Simulation summary

[HSE] Ba2AgSb [R3m]: calculated E_g = 0.91 eV
[HSE] ZrScV10 [C2/m]: calculated E_g = 0.00 eV